DFT results

formula  space group  theory  result
Ti<sub>4</sub>Ni<sub>3</sub>Pd  R-3m  r²SCAN  orbital-resolved DOS at E<sub>F</sub> for Ti 3d (eV⁻¹ per Ti atom) 1.30; orbital-resolved DOS at E<sub>F</sub> for Ni 3d (eV⁻¹ per Ni atom) 0.65; orbital-resolved DOS at E<sub>F</sub> for Pd 4d (eV⁻¹ per Pd atom) 0.30
SrMg<sub>3</sub>Ni  Pm-3m  r²SCAN  orbital-resolved DOS at E<sub>F</sub> for Sr 4d (eV⁻¹ per Sr atom) 0.89; orbital-resolved DOS at E<sub>F</sub> for Ni 3d (eV⁻¹ per Ni atom) 0.46
RhBi<sub>3</sub>  Im-3  r2SCAN+rVV10  orbital-resolved DOS at E<sub>F</sub> for Rh 4d (eV⁻¹ per Rh atom) 0.027; orbital-resolved DOS at E<sub>F</sub> for Bi 6s (eV⁻¹ per Bi atom) 0.003; orbital-resolved DOS at E<sub>F</sub> for Bi 6p (eV⁻¹ per Bi atom) 0.061
LaYPd<sub>4</sub>Ge<sub>2</sub>  P-6m2  r²SCAN  orbital-resolved DOS at E<sub>F</sub> for La 5d (eV⁻¹ per La atom) 0.76; orbital-resolved DOS at E<sub>F</sub> for La 4f (eV⁻¹ per La atom) 0.091; orbital-resolved DOS at E<sub>F</sub> for Y 4d (eV⁻¹ per Y atom) 0.47; orbital-resolved DOS at E<sub>F</sub> for Pd 4d (eV⁻¹ per Pd atom) 0.26; orbital-resolved DOS at E<sub>F</sub> for Ge 4s (eV⁻¹ per Ge atom) 0.030; orbital-resolved DOS at E<sub>F</sub> for Ge 4p (eV⁻¹ per Ge atom) 0.78